Calculated properties

| Compound | Space group | Case | observed | Theory | Computed E_gap [eV] |
|---|---|---|---|---|---|
| beta-quartz GeO2 | P6222 | at 8 GPa | GeO2 (rutile, P42/mnm) at ambient pressure: band gap = 4.68 eV | HSE06@PBE | 5.53 |